Calculated properties

| Formula | Space group | System | Functional | Result |
|---|---|---|---|---|
| tetragonal SrSc2Pt2 | I4/mmm | - | r²SCAN | electric field gradient (EFG) V_zz at platinum nuclei -29.4 ×10²¹ V/m²; Pt quadrupolar asymmetry parameter η_Q 0.00 |
| orthorhombic Y2BeO4 | Pnma | conduction electrons | r2SCAN+SOC | Seebeck coefficient (1e+21 cm⁻³ doping, 600 K) -45 μV K⁻¹ |